Calculated properties

With r²SCAN, we obtain for an In atom (bonded to 5 O and 1 H; to 6 O without the defect; 2.13 Å from the defect) at an O vacancy holding one H (charge -1; as H on metal; the missing O was bonded to 3 In and 2 Zn; nearest metals In at 1.8 Å, Zn at 2.1 Å, In at 2.3 Å, In at 2.8 Å and Zn at 2.9 Å) in indium zinc oxide (amorphous, 1 In per 2 Zn) (remark: such values missed their lab check, which had only other elements; a learned potential made the glass; it may ionize in a larger cell; metals trap two of the electrons, and in HSE06 such forms are almost never as stable as charge +1) a quadrupole coupling C_Q of ¹¹⁵In of 184 MHz and a field-gradient asymmetry η of 0.35. With r2SCAN on r2SCAN+rVV10 geometries, we obtain for a C atom (in C5H14OSbSeSi; bonded to 3 H and Si; one of 3 alike) of the adsorbed product of the step O-Sb(OEt)2* + Se(SiMe3)2 → O-Sb(OEt)(Se(SiMe3))* + SiMe3(OEt) (earlier: Sb(OEt)3 binds at O-H and loses OEt as EtOH) on α-cristobalite SiO2 (101) with silanol number α_OH = 4.9 nm⁻² (single silanols) (areal coverage of 0.61 per square nanometer) (remark: the product may have lower forms) a Bader charge of C (ground state) of -0.73 e and a range of the initial-state C 1s shifts over the like atoms (highest less lowest) of 0.09 eV.